DFT results

Task: estimate the RPBE result for an ordered alloy with Sn on 1 of 2 Ge sites in Ge (Fd-3m) (neutral GeSn cell of symmetry F-43m, in tension along [111], other stresses relaxed).
Answer: true stress at 15% tensile strain 7.98 GPa, true stress at 17.5% tensile strain 8.15 GPa, true stress at 20% tensile strain 8.09 GPa and true stress at 22.5% tensile strain 7.15 GPa

Task: estimate the PBEsol result for Mo (Im-3m) (in uniaxial strain normal to (111), lateral lattice held) (remark: past the first instability in r2SCAN).
Answer: true stress at 33% tensile strain 46.2 GPa, true stress at 36% tensile strain 45.8 GPa, true stress at 39% tensile strain 45.7 GPa, true stress at 42% tensile strain 45.8 GPa, true stress at 45% tensile strain 45.8 GPa and true stress at 48% tensile strain 45.6 GPa

Task: estimate the RPBE result for AlN (P63mc, No. 186) (wurtzite structure, under a constant hydrostatic tension of 2 GPa, in tension along [2-1-10], other stresses relaxed, stress and strain counted from the hydrostatic state).
Answer: true stress at 15% tensile strain 31.6 GPa, true stress at 17.5% tensile strain 34.3 GPa, true stress at 19% tensile strain 35.1 GPa, true stress at 19.6% tensile strain 35.2 GPa, true stress at 20% tensile strain 35.2 GPa and true stress at 20.3% tensile strain 34.7 GPa

Task: estimate the PBEsol result for IrO2 (P42/mnm, No. 136) (rutile-type structure, in tension along [100], other stresses relaxed).
Answer: true stress at 1% tensile strain 1.01 GPa, true stress at 2.5% tensile strain 2.62 GPa, true stress at 5% tensile strain 5.62 GPa, true stress at 7.5% tensile strain 9.13 GPa, true stress at 10% tensile strain 13.2 GPa and true stress at 12.5% tensile strain 18.0 GPa